| Crystal | Space group | Case | Method | Remark | Surface energy γ [J/m²] |
|---|---|---|---|---|---|
| Cs8Hg7MnH8F48 | Cm | (111) surface | DFT-r2SCAN | may be polar | 0.17 |
| Mg3Hg12RuS16 | Fmm2 | (120) surface | r²SCAN+rVV10 | perhaps lowered by a distortion | 0.50 |
| tetragonal La16Si11Sn(112) surface | P-4 | - | DFT-r2SCAN | - | 0.99 |
| ZrFe4Al8 | I4/mmm | (310) surface | DFT-r2SCAN | - | 2.04 |
| orthorhombic Al2InPd5(110) surface | Cmmm | - | DFT-r2SCAN | - | 1.35 |
| rhombohedral MnTa2V3(10-11) surface | R-3m | no spin | DFT-PBEsol | - | 3.41 |
| orthorhombic Sc2Se2Te(011) surface | Immm | - | r²SCAN+rVV10 | - | 0.46 |
| A-site-ordered perovskite Cu3Fe4HoO12(110) surface | Im-3 | - | DFT-r2SCAN | - | 1.10 |